Simulation summary

formula  system  functional  remark  surface stress along the 7.19 Å cell edge (tensile positive) [N/m]  surface stress component perpendicular to the 7.19 Å axis (positive in tension) [N/m]  absolute shear surface stress along the 7.19 Å lattice vector [N/m]
free-standing (101) slab of tetragonal (P42/nmc) ZrO2 with 5 cation layers  orientation given for a 3.6 × 3.6 × 5.2 Å bulk cell, 1 × 2 nitrogen atoms replacing 1 × 3 oxygen atoms per 45 Å² cell on each face  r²SCAN+rVV10  not checked against measurements; it may have no barrier to the lower form; only metastable  5.25  2.95  0.52